Simulation summary

Formula; Symmetry; Functional; Cell volume per atom [Å³/atom]
PbSrP2Se6; P21; r2SCAN+rVV10; 26
BiPbSbTe4; R3m; r²SCAN; 35
In2PtBa; Cmcm; PBE; 28
Ni5Np; P6/mmm; r²SCAN; 13